First-principles data

When the etch step (*O)2Si(OH)2 + H3PO4(g) → (*O)Si(OH)2(OPO(OH)2) + *OH (H3PO4 breaking the Si-O back bond; once the site has reacted with 1 H2O) on amorphous SiO2 with 4.1 OH per nm² (at the Si that starts bonded to O at 1.61, O at 1.63, O at 1.63 and O at 1.63 Å, whose 1.63 Å bond breaks, 1.45 nm² cell) is calculated with HSE06-D3(BJ)//r²SCAN+rVV10 (remark: one patch of a glass that a learned potential made; one site of one small amorphous model; the surface is metastable, as it has a lower form), the theoretical band gap of the thin slab before the reaction step, including surface states is 7.39 eV, the vacuum-aligned HOMO level of the starting slab is -9.03 eV, the E_LUMO (slab, before reaction, vs. vacuum) is -1.64 eV, the theoretical thin-slab band gap including surface states at the transition state is 6.73 eV and the theoretical E_gap (thin slab, incl. surface states, products adsorbed) is 7.33 eV.

We ran HSE06-D3(BJ)//r²SCAN+rVV10 on the etch step (*Si)2(*SiCl)SiCl + HCl(g) → (*Si)2SiCl2 + *SiHCl (HCl breaking the Si-Si dimer bond; biaxially strained by -2%) on Cl/Si(100)-(2×1) with Cl-Si-Si-Cl dimers (lateral cell size: 1.14 nm²) (remark: its k-points omit Γ, so the gap may be too wide) and found that its theoretical band gap of the thin slab before the reaction step, including surface states is 1.89 eV, its vacuum-aligned HOMO level of the starting slab is -6.31 eV, its E_LUMO (slab, before reaction, vs. vacuum) is -4.42 eV, its theoretical thin-slab band gap including surface states at the transition state is 1.81 eV and its theoretical E_gap (thin slab, incl. surface states, products adsorbed) is 1.87 eV.